Calculated properties

ytterbium copper silicide YbCu2Si2 (space group I4/mmm, tetragonal)
functional: r2SCAN+SOC
density of states N(E) averaged over approximately EF ± 0.2 eV: 1.995 states/eV per atom

copper gallium bromide CuGaBr4 (space group I-4, tetragonal)
functional: PBEsol
shear modulus (VRH average): 6.62 GPa
modulus of elasticity (Hill average): 15.77 GPa
C11: 13.57 GPa
C12: 1.47 GPa

Ti3Se (space group Pm-3n)
functional: PET-OMat-S (machine-learned potential)
speed of sound (longitudinal, polycrystalline): 4.906 km s⁻¹
speed of sound (shear waves, polycrystal): 2.285 km s⁻¹
θD from the mean sound velocity: 305.0 K

Hf-Mo-Al compound Hf6MoAl (space group C2/m, monoclinic), Al_Hf⁰ (12-fold site), simulation box of 32 atoms
functional: r2SCAN
mean radial displacement of the defect's first coordination shell (positive outward): -0.021 Å
maximum displacement of a host atom from its unrelaxed position: 0.060 Å